Calculated properties

| formula | system | theory | remark | result |
|---|---|---|---|---|
| [Co(NH₃)₆]³⁺(aq) | octahedral, S = 0 | ωB97M-V/SMD//B3LYP-D4 with 12 explicit outer waters | - | combined IAO charge of all outer-sphere H2O molecules 0.36 e |
| substitutional O on the N site at the 180° domain wall lying in the (101̄0) plane of wurtzite AlN | IDB* in the zigzag orientation, +2% equibiaxial strain transverse to the polarization, +1 charge state, 93 Å² of boundary per defect, propagation restricted to a planar wall | HSE06 on r2SCAN+rVV10 geometries | not checked against measurements | total barrier to moving the same area of domain wall with no defect present 2.491 eV |